LDA run on LaAu2Sn2 in P21/m (remark: doubtful) finished: density of states within about 0.2 eV of the Fermi level = 0.379 states/eV per atom
LDA run on NbMo2Se2Te4 in P3m1, -3% biaxial strain in the (0001) plane finished: density of states within about 0.2 eV of the Fermi level = 0.437 states/eV per atom
GGA-PBEsol run on C54 TiGe2 in Fddd, +1% biaxial strain in the (100) plane finished: density of states within about 0.2 eV of the Fermi level = 0.375 states/eV per atom, energy relative to the unstrained cell = 3.006 meV/atom, mean in-plane stress, positive in tension = 2.903 GPa
GGA-PBEsol run on GdNiAs in P63/mmc finished: density of states within about 0.2 eV of the Fermi level = 0.369 states/eV per atom, spin polarisation near the Fermi level = 35.14 %, shear modulus (Hill average) = 53.89 GPa, Young's modulus (Hill average) = 139.9 GPa, elastic constant C11 = 218.4 GPa, elastic constant C12 = 107.4 GPa
r²SCAN run on PrAuSi in P63mc finished: density of states within about 0.2 eV of the Fermi level = 0.890 states/eV per atom, spin polarisation near the Fermi level = 80.16 %, largest spin moment on one atom = 2.133 μB
LDA run on Sn4PbGeSi2 in Cm, +3% biaxial strain in the (001) plane finished: density of states within about 0.2 eV of the Fermi level = 0.105 states/eV per atom, energy relative to the unstrained cell = 14.65 meV/atom, mean in-plane stress, positive in tension = 2.658 GPa
rVV10 run on Mg2Pb3 in R-3m, +2.4% shear strain between [0001] and [11-20] finished: density of states within about 0.2 eV of the Fermi level = 0.499 states/eV per atom
optB86b-vdW run on MgScCu3Ag in R3m finished: density of states within about 0.2 eV of the Fermi level = 0.541 states/eV per atom
SCAN+rVV10 run on ordered MgSi0.5Sn0.5 in I4/mmm finished: density of states within about 0.2 eV of the Fermi level = 0.346 states/eV per atom, mean Fermi velocity = 11.91 10⁵ m/s
r²SCAN+SOC run on Co4PtNi in P6/mmm, at 12 GPa finished: density of states within about 0.2 eV of the Fermi level = 0.777 states/eV per atom, largest spin moment on one atom = 1.985 μB, largest orbital moment on one atom, in size = 0.079 μB
r²SCAN-L run on NbAgAu in P63/mmc finished: density of states within about 0.2 eV of the Fermi level = 0.290 states/eV per atom
optB88-vdW run on LuNi4Al in F-43m finished: density of states within about 0.2 eV of the Fermi level = 0.759 states/eV per atom
TM run on body-centered tetragonal elemental gallium finished: density of states within about 0.2 eV of the Fermi level = 0.352 states/eV per atom, mean Fermi velocity = 17.39 10⁵ m/s, Drude plasma energy (mean over directions) = 13.20 eV, Drude plasma energy (in the basal plane) = 12.74 eV, Drude plasma energy (along c) = 14.06 eV, resistivity times mean free path, ρλ (mean over directions) = 5.128 10⁻¹⁶ Ω m²
HSE run on Ru2Al3 in I4/mmm finished: density of states within about 0.2 eV of the Fermi level = 0.189 states/eV per atom
HSE06+D3(BJ) run on 1T-tantalum disulphide, +3.6% uniaxial strain along [11-20], other dimensions held finished: density of states within about 0.2 eV of the Fermi level = 0.449 states/eV per atom, mean Fermi velocity = 6.010 10⁵ m/s, energy relative to the unstrained cell = 14.33 meV/atom, uniaxial stress, positive in tension = 6.652 GPa
GGA-PBEsol run on NbWMo2 in P4/mmm finished: density of states within about 0.2 eV of the Fermi level = 0.478 states/eV per atom, mean Fermi velocity = 7.311 10⁵ m/s, shear modulus (Hill average) = 119.4 GPa, Young's modulus (Hill average) = 311.8 GPa, elastic constant C11 = 417.9 GPa, elastic constant C12 = 223.4 GPa
HISS run on Y2BiO2 in I4/mmm, +3% uniaxial strain along [100] finished: density of states within about 0.2 eV of the Fermi level = 0.104 states/eV per atom, uniaxial stress, positive in tension = 3.081 GPa
HSEsol run on AgRu2 in P63/mmc finished: density of states within about 0.2 eV of the Fermi level = 0.657 states/eV per atom
LDA run on VCo3Al2 in P4/mmm, -2.4% uniaxial strain along [001] finished: density of states within about 0.2 eV of the Fermi level = 1.163 states/eV per atom, spin polarisation near the Fermi level = 28.35 %, largest spin moment on one atom = 0.357 μB
r²SCAN+SOC run on Cu2GeSSe2 in Imm2 finished: density of states within about 0.2 eV of the Fermi level = 0.159 states/eV per atom
GGA-PBEsol run on LaCuSi in P-6m2, on the lattice of LaZnSi finished: density of states within about 0.2 eV of the Fermi level = 0.845 states/eV per atom, mean Fermi velocity = 2.482 10⁵ m/s, largest spin moment on one atom = 0.000 μB, Drude plasma energy (mean over directions) = 2.975 eV, Drude plasma energy (in the basal plane) = 3.366 eV, Drude plasma energy (along c) = 1.972 eV
r²SCAN+rVV10 run on D022 hafnium trialuminide in I4/mmm finished: density of states within about 0.2 eV of the Fermi level = 0.298 states/eV per atom, mean Fermi velocity = 6.931 10⁵ m/s
revTPSS run on V2CuSi in P4/mmm, on the lattice of V2CuAl finished: density of states within about 0.2 eV of the Fermi level = 0.550 states/eV per atom
SOGGA11 run on Nb4Au in I4/m finished: density of states within about 0.2 eV of the Fermi level = 0.963 states/eV per atom